Simulation summary

DFT-HSE06 run on holmium indium sulfide Ho3InS6 (space group Pnnm, orthorhombic) (remark: 4f levels left out) finished: calculated bandgap energy = 1.81 eV
DFT-r2SCAN run on Sc6Mn2Bi (space group Immm) finished: calculated bandgap energy = 0.00 eV
DFT-HSE06 run on potassium cerium plutonium selenide K4Ce3PuSe8 (space group R-3m, rhombohedral) finished: calculated bandgap energy = 2.69 eV
DFT-HSE06 run on cadmium beryllium sulfide CdBeS2 (space group Pna21, orthorhombic) finished: calculated bandgap energy = 3.60 eV
r2SCAN+rVV10 run on Sn3TeSe8 (space group R-3m) finished: calculated bandgap energy = 0.00 eV
r2SCAN+rVV10 run on thallium ytterbium indium telluride TlYbInTe3 (space group Cmcm, orthorhombic) finished: calculated bandgap energy = 0.00 eV
DFT-r2SCAN run on ScDyO2Se (space group P21/m, monoclinic) (remark: 4f levels left out) finished: calculated bandgap energy = 2.70 eV
DFT-HSE06 run on HTeO3 (space group Pna21) finished: calculated bandgap energy = 3.96 eV
DFT-r2SCAN run on YRh2Sn (space group P4/mmm) finished: calculated bandgap energy = 0.00 eV
DFT-HSE06 run on V-Fe-Ru-Al compound VFeRuAl (space group F-43m, cubic) finished: calculated bandgap energy = 0.76 eV
DFT-HSE06 run on CsBa2N15 (space group Pnma, orthorhombic) finished: calculated bandgap energy = 5.19 eV
DFT-HSE06 run on PdRb2PoO6 (space group P-3m1, trigonal) finished: calculated bandgap energy = 3.18 eV
DFT-HSE06 run on Ba3GeCl2 (space group Immm, orthorhombic) finished: calculated bandgap energy = 0.00 eV
DFT-HSE06 run on β-Cu2P2O7 (space group C2/m, monoclinic) finished: calculated bandgap energy = 4.24 eV
DFT-HSE06 run on Au3Sb2F18 (space group P21/c, monoclinic) finished: calculated bandgap energy = 2.69 eV
DFT-HSE06 run on monoclinic MoY2O6 finished: calculated bandgap energy = 3.43 eV
DFT-HSE06 run on aluminum protactinium titanium oxide AlPaTiO6 (space group P-31c, trigonal) finished: calculated bandgap energy = 4.49 eV
DFT-HSE06 run on rubidium potassium rhenium oxide Rb4KReO6 (space group C2/m, monoclinic) finished: calculated bandgap energy = 3.71 eV
DFT-HSE06 run on rubidium oxide RbO3 (space group P21, monoclinic) finished: calculated bandgap energy = 3.22 eV
DFT-HSE06 run on NiP3O9 (space group P-1) finished: calculated bandgap energy = 1.44 eV
r2SCAN+rVV10 run on ErDyGeCl2 (space group P3m1, trigonal) (remark: 4f levels left out) finished: calculated bandgap energy = 0.16 eV
DFT-HSE06 run on Na3Li2ReO6 (space group C2/m) finished: calculated bandgap energy = 3.69 eV
DFT-HSE06 run on cesium cobalt fluoride Cs3Co2F9 (space group C2/c, monoclinic) finished: calculated bandgap energy = 3.96 eV
DFT-HSE06 run on C12H14Cl4N2O2U (space group P-1) finished: calculated bandgap energy = 4.26 eV
DFT-HSE06 run on CsNaC2 (space group Pbcm) finished: calculated bandgap energy = 4.55 eV
DFT-HSE06 run on sodium cobalt protactinium oxide NaCoPaO4 (space group Imma, orthorhombic) finished: calculated bandgap energy = 4.42 eV
r2SCAN+rVV10 run on manganese palladium oxide MnPd2O6 (space group P-31m, trigonal) finished: calculated bandgap energy = 1.17 eV
DFT-HSE06 run on Bi3OTe3 (space group P63/m, hexagonal) finished: calculated bandgap energy = 0.00 eV
DFT-HSE06 run on silver cadmium chloride Ag5CdCl12 (space group P-1, triclinic) finished: calculated bandgap energy = 1.42 eV
DFT-r2SCAN run on Pd-Ga-Bi compound Pd4GaBi (space group Pmna, orthorhombic) finished: calculated bandgap energy = 0.00 eV
DFT-HSE06 run on cesium barium cobalt bromide CsBaCo2Br8 (space group P-1, triclinic) finished: calculated bandgap energy = 1.15 eV
DFT-HSE06 run on potassium lithium uranium selenide K2Li2USe4 (space group C2/m, monoclinic) finished: calculated bandgap energy = 2.28 eV